{"formula": "amorphous WO3 slab with a surface OH density of 4.1 per nm², modeling the native oxide on tungsten", "case": "(benzene)(1,3-cyclohexadiene)ruthenium adsorbed, in-plane cell area 1.46 nm²", "xc": "optB88-vdW//r2SCAN+rVV10", "remark": "not checked against measurements; one patch of a glass that a learned potential made", "energy of molecular adsorption, with negative values meaning bound [eV]": -1.15}
{"formula": "SiOₓ (amorphous, x = 1.5, cell formula Si44O66)", "case": "reaction Si-O + H2O → Si-OH + H-O of one molecule with one Si-O bond, TS structure for a 1.63 Å scissile bond chosen as representative, where the attacked silicon has 4 O ligands and the leaving oxygen binds 2 Si at 156° to the bond", "xc": "r2SCAN+rVV10", "remark": "the glass is a bond-switching model", "wavenumber of the imaginary mode with the remaining glass immobilised [1/cm]": 424, "Si(attacked)–O(leaving) distance [Å]": 1.97, "r(Si_attacked–O_molecule) [Å]": 1.80, "distance between the O of the molecule and the transferred H [Å]": 1.28, "interatomic distance between the departing O and the migrating H [Å]": 1.12}
{"formula": "perovskite SrTiO3", "case": "(001) film at -2% biaxial strain, space group I4cm", "xc": "DD-PBE0 on r2SCAN+rVV10 geometries", "remark": "not checked against measurements", "theoretical energy band gap [eV]": 3.66}
{"formula": "SiH3Cl on MnP-type RhSi(011), Si-terminated, in the b < a < c axis setting", "xc": "rev-vdW-DF2", "remark": "this method missed its lab check on binding energies; some starts fell apart, so it may be short-lived", "harmonic Gibbs free energy of adsorption at 10 Pa and 200 °C [eV]": 0.55, "harmonic Gibbs free energy of adsorption at 10 Pa and 300 °C [eV]": 0.78, "harmonic Gibbs free energy of adsorption at 10 Pa and 400 °C [eV]": 1.01}